First-principles data

Within r2SCAN+rVV10, an As atom occupying a S lattice site in Cu₂InBS₄ (I4̄, tetragonal) (1 in 20) is found to have a cell spin magnetic moment of 1 Bohr magnetons and a max. atomic spin moment m_s of 0.150 Bohr magnetons.

Within DFT-r2SCAN, a Cr atom occupying a Cu lattice site (site 2 of 2) in Cu₂ZnGeTe₄ (I4̄, tetragonal) (1 in 8) (remark: doubtful: the moment doesn't fit the electron count, so bands are partly filled on this k-mesh) is found to have a cell spin magnetic moment of 4.749 Bohr magnetons and a max. atomic spin moment m_s of 4.004 Bohr magnetons.